First-principles data

According to DFT-PBE, orthorhombic SiO2 (Pna21) (under uniaxial strain of -0.75% in the [001] direction) has an E_strained − E_unstrained of 0.213 meV/atom and a σ_uniaxial (tensile > 0) of -0.526 GPa. According to PET-MAD-S 1.6 (machine-learned potential), hexagonal ZrTi5 (P-6m2) (under uniaxial strain of +3% in the [11-20] direction) has an E_strained − E_unstrained of 3.522 meV/atom and a σ_uniaxial (tensile > 0) of 2.420 GPa. According to rigid-ion Morse (force field), BaSrTi2O6 (R3m) (-1% biaxial strain in the (0001) plane) (remark: doubtful) has an E_strained − E_unstrained of 3.014 meV/atom and an average in-plane stress (σxx + σyy)/2 (tensile > 0) of -3.949 GPa. At the SevenNet-l3i5 (machine-learned potential) level, orthorhombic MgZnSiO4 (I212121) ([010]–[100] shear strain: +1.5%) shows an E_strained − E_unstrained of 0.526 meV/atom and a τ of 0.955 GPa. According to MACE-MPA-0 (machine-learned potential), Cu2CoPtAl4 (Cmmm) (+2% biaxial strain in the (100) plane, other dimensions held) (remark: doubtful: it relaxed to a cell whose proportions differ from the given one's by over 8%) has an E_strained − E_unstrained of 9.724 meV/atom and an average in-plane stress (σxx + σyy)/2 (tensile > 0) of 5.565 GPa. According to PET-OMat-S (machine-learned potential), tetragonal Ag2Li4BiSb (P4/nmm) (under uniaxial strain of -1% in the [100] direction) has an E_strained − E_unstrained of 0.293 meV/atom and a σ_uniaxial (tensile > 0) of -0.495 GPa. At the PET-MAD-S 1.6 (machine-learned potential) level, cubic HfPtSi (F-43m) (biaxially strained by +1% in the (110) plane) shows an E_strained − E_unstrained of 3.225 meV/atom and an average in-plane stress (σxx + σyy)/2 (tensile > 0) of 2.700 GPa. At the rigid-ion Morse (force field) level, SnGe2SiO8 (C2/m) (+1% biaxial strain in the (001) plane, other dimensions held) shows an E_strained − E_unstrained of 3.830 meV/atom and an average in-plane stress (σxx + σyy)/2 (tensile > 0) of 6.169 GPa.